{"compound": "cubic zinc telluride", "expt.": "formation enthalpy -28.1 kcal/mol, or -0.609 eV/atom (298 K)", "method": "LDA", "formation energy from the elements [eV per atom]": -0.40}
{"compound": "HfTiGe2Te2", "space_group": "P4mm", "method": "LDA", "formation energy from the elements [eV per atom]": -0.70}
{"compound": "SrCaCuGa", "space_group": "R3m", "method": "optB86b-vdW", "remark": "doubtful: it includes the strain energy of another functional's geometry", "formation energy from the elements [eV per atom]": -0.26}
{"compound": "PdAgO2", "space_group": "P6_3/mmc", "method": "HSE06", "formation energy from the elements [eV per atom]": -0.10}
{"compound": "Nb2W3Co4", "space_group": "P-3m1", "method": "AM05", "remark": "doubtful: it includes the strain energy of another functional's geometry", "formation energy from the elements [eV per atom]": 0.22}
{"compound": "MgYRhCu", "space_group": "F-43m", "method": "PET-OMat-S (machine-learned potential)", "formation energy from the elements [eV per atom]": -0.42}
{"compound": "Pb2HgSn2S5", "space_group": "R-3m", "method": "HSE06", "formation energy from the elements [eV per atom]": -0.37}
{"compound": "CuTaAl6", "space_group": "P4/mmm", "method": "GGA-PBEsol", "formation energy from the elements [eV per atom]": -0.10}
{"compound": "TiAgGa", "space_group": "Amm2", "method": "GGA-PBEsol", "formation energy from the elements [eV per atom]": -0.24}
{"compound": "Hf2GaN", "space_group": "R-3m", "method": "BEEF-vdW", "formation energy from the elements [eV per atom]": -1.03}
{"compound": "K2BaMo2O8", "space_group": "R-3m", "method": "r²SCAN+D3(BJ)-ATM", "remark": "doubtful: it includes the strain energy of another functional's geometry", "formation energy from the elements [eV per atom]": -2.52}
{"compound": "α-tungsten semicarbide", "space_group": "P-3m1", "expt.": "formation enthalpy -26.4 kJ/mol, or -0.0912 eV/atom (298 K)", "method": "LDA", "remark": "doubtful: it includes the strain energy of another functional's geometry", "formation energy from the elements [eV per atom]": -0.01}
{"compound": "In4NSb3", "space_group": "Pmm2", "method": "vdW-DF-cx", "formation energy from the elements [eV per atom]": 0.06}
{"compound": "Ba2TiSnO6", "space_group": "Fm-3m", "method": "mBEEF", "formation energy from the elements [eV per atom]": -2.93}
{"compound": "CsCdGaCl6", "space_group": "P312", "method": "MS-B86bl", "formation energy from the elements [eV per atom]": -1.25}
{"compound": "LaCu4In", "space_group": "F-43m", "method": "rev-vdW-DF2", "remark": "doubtful: it includes the strain energy of another functional's geometry", "formation energy from the elements [eV per atom]": -0.22}
{"compound": "Pb3Hg2SeTe4", "space_group": "R-3m", "method": "GGA-PBEsol", "formation energy from the elements [eV per atom]": -0.25}
{"compound": "InBiS4", "space_group": "P2/c", "method": "GGA-PBEsol", "formation energy from the elements [eV per atom]": -0.24}
{"compound": "ordered Ba0.5Sr0.5SbO2Cl", "space_group": "Amm2", "method": "GAM", "formation energy from the elements [eV per atom]": -1.98}
{"compound": "Ag2AlBO4", "space_group": "I-4", "method": "GGA-PBEsol", "formation energy from the elements [eV per atom]": -1.70}
{"compound": "ordered Zr0.25Ti0.25Hf0.5O2", "space_group": "C222", "method": "LDA", "remark": "doubtful: it includes the strain energy of another functional's geometry", "formation energy from the elements [eV per atom]": -3.76}
{"compound": "Al4Ga2SbAs5", "space_group": "R3", "method": "HSE06", "formation energy from the elements [eV per atom]": -0.50}
{"compound": "CaOBr", "space_group": "C2/m", "method": "LDA", "formation energy from the elements [eV per atom]": -2.37}
{"compound": "Zr4N", "space_group": "Cmmm", "method": "r²SCAN", "formation energy from the elements [eV per atom]": -0.80}
{"compound": "AgAlO2", "space_group": "I-42d", "method": "r²SCAN", "formation energy from the elements [eV per atom]": -2.10}
{"compound": "ordered Ba0.5Sr0.5Au2", "space_group": "P6/mmm", "method": "WC", "remark": "doubtful: it includes the strain energy of another functional's geometry", "formation energy from the elements [eV per atom]": -0.69}
{"compound": "TiMoGe2Si2", "space_group": "Amm2", "method": "GGA-PBEsol", "formation energy from the elements [eV per atom]": -0.41}
{"compound": "LiHfCu4", "space_group": "F-43m", "method": "HSE06", "formation energy from the elements [eV per atom]": -0.04}
{"compound": "La2C", "space_group": "P-3m1", "method": "HSE06", "remark": "doubtful: it includes the strain energy of another functional's geometry", "formation energy from the elements [eV per atom]": -0.20}
{"compound": "Pb2CuZnO4", "space_group": "P4/mmm", "method": "HSE06", "formation energy from the elements [eV per atom]": -0.75}
{"compound": "ordered In0.25Ga0.25Al0.5P", "space_group": "Amm2", "method": "WC", "formation energy from the elements [eV per atom]": -0.44}
{"compound": "Ag2MgSnS3Se", "space_group": "Cm", "method": "LDA", "formation energy from the elements [eV per atom]": -0.54}